DFT results

Calculations on monoclinic CuMnTe<sub>2</sub>O<sub>6</sub> (space group P2<sub>1</sub>/c) with r2SCAN yield a spin polarisation of a current along its best direction of 0.0 %, a largest altermagnetic splitting of 0.00 eV, a mean altermagnetic splitting of 0.000 eV and a lead of the best altermagnetic order over the best other of -0.4 meV per magnetic atom.
Calculations on rhombohedral MnCaLi<sub>3</sub>N<sub>3</sub> (space group R-3) with r2SCAN yield a spin polarisation of a current along its best direction of 0.0 %, a largest altermagnetic splitting of 0.00 eV and a mean altermagnetic splitting of 0.000 eV.
Calculations on cubic VF<sub>3</sub> (space group Fd-3m) with r2SCAN yield a spin polarisation of a current along its best direction of 0.0 %, a largest altermagnetic splitting of 0.00 eV and a mean altermagnetic splitting of 0.000 eV.
With r2SCAN, we obtain for tetragonal Ni<sub>2</sub>BaO<sub>2</sub> (space group I4<sub>1</sub>/amd) a spin polarisation of a current along its best direction of 0.0 %, a largest altermagnetic splitting of 0.00 eV, a mean altermagnetic splitting of 0.000 eV and a lead of the best altermagnetic order over the best other of -103.8 meV per magnetic atom.
With r2SCAN, we obtain for monoclinic CuK<sub>3</sub>F<sub>6</sub> (space group P2<sub>1</sub>/c) a spin polarisation of a current along its best direction of 0.0 %, a largest altermagnetic splitting of 0.00 eV, a mean altermagnetic splitting of 0.000 eV and a lead of the best altermagnetic order over the best other of -0.6 meV per magnetic atom.
Calculations on orthorhombic Cr<sub>2</sub>SiO<sub>4</sub> (space group Fddd) with r2SCAN+U yield a spin polarisation of a current along its best direction of 0.0 %, a largest altermagnetic splitting of 0.00 eV, a mean altermagnetic splitting of 0.000 eV and a lead of the best altermagnetic order over the best other of -2.4 meV per magnetic atom.
Calculations on MnFeO(AsO4) (space group C2/c) with r2SCAN+U yield a spin polarisation of a current along its best direction of 0.0 %, a largest altermagnetic splitting of 0.00 eV, a mean altermagnetic splitting of 0.000 eV and a lead of the best altermagnetic order over the best other of 0.0 meV per magnetic atom.
With r2SCAN+rVV10, we obtain for orthorhombic SnMn<sub>3</sub>Se<sub>5</sub> (space group C222<sub>1</sub>) a spin polarisation of a current along its best direction of 0.0 %, a largest altermagnetic splitting of 0.00 eV, a mean altermagnetic splitting of 0.000 eV and a lead of the best altermagnetic order over the best other of -2.4 meV per magnetic atom.
With r2SCAN+rVV10, we obtain for tetragonal Fe<sub>2</sub>TiNa<sub>4</sub>As<sub>4</sub> (space group I-42m) a spin polarisation of a current along its best direction of 0.0 %, a largest altermagnetic splitting of 0.00 eV, a mean altermagnetic splitting of 0.000 eV and a lead of the best altermagnetic order over the best other of -0.1 meV per magnetic atom.
With r2SCAN, we obtain for orthorhombic TlMn<sub>2</sub>SbTe (space group Cmcm) a spin polarisation of a current along its best direction of 0.0 %, a largest altermagnetic splitting of 0.00 eV, a mean altermagnetic splitting of 0.000 eV and a lead of the best altermagnetic order over the best other of -72.6 meV per magnetic atom.
With r2SCAN+rVV10, we obtain for CsMnF4 (space group P4/n) a spin polarisation of a current along its best direction of 0.0 %, a largest altermagnetic splitting of 0.00 eV, a mean altermagnetic splitting of 0.000 eV and a lead of the best altermagnetic order over the best other of -27.7 meV per magnetic atom.
Calculations on monoclinic FeCuCsF<sub>6</sub> (space group C2/c) with r2SCAN+U yield a spin polarisation of a current along its best direction of 0.0 %, a largest altermagnetic splitting of 0.00 eV and a mean altermagnetic splitting of 0.000 eV.
Calculations on monoclinic MnF<sub>3</sub> (space group C2/c) with r2SCAN+U yield a spin polarisation of a current along its best direction of 0.0 %, a largest altermagnetic splitting of 0.00 eV, a mean altermagnetic splitting of 0.000 eV and a lead of the best altermagnetic order over the best other of -57.4 meV per magnetic atom.
Calculations on triclinic Co<sub>2</sub>O<sub>5</sub>P (space group P1) with r2SCAN+U yield a spin polarisation of a current along its best direction of 0.0 %, a largest altermagnetic splitting of 0.00 eV and a mean altermagnetic splitting of 0.000 eV.
With r2SCAN, we obtain for orthorhombic Co<sub>3</sub>Rb<sub>2</sub>S<sub>4</sub> (space group Ibam) a spin polarisation of a current along its best direction of 0.0 %, a largest altermagnetic splitting of 0.00 eV and a mean altermagnetic splitting of 0.000 eV.
With r2SCAN, we obtain for Fe2OI2 (space group I4/mmm) a spin polarisation of a current along its best direction of 0.0 %, a largest altermagnetic splitting of 0.00 eV, a mean altermagnetic splitting of 0.000 eV and a lead of the best altermagnetic order over the best other of -18.5 meV per magnetic atom.
With r2SCAN+U, we obtain for BaYb2NiO5 (space group Immm) a spin polarisation of a current along its best direction of 0.0 %, a largest altermagnetic splitting of 0.00 eV and a mean altermagnetic splitting of 0.000 eV.
With r2SCAN+U, we obtain for monoclinic PdFeF<sub>6</sub> (space group C2/m) a spin polarisation of a current along its best direction of 0.0 %, a largest altermagnetic splitting of 0.00 eV and a mean altermagnetic splitting of 0.000 eV.
Calculations on VTcBr6 (space group P42/m) with r2SCAN+U+rVV10 yield a spin polarisation of a current along its best direction of 0.0 %, a largest altermagnetic splitting of 0.00 eV, a mean altermagnetic splitting of 0.000 eV and a lead of the best altermagnetic order over the best other of -1.4 meV per magnetic atom.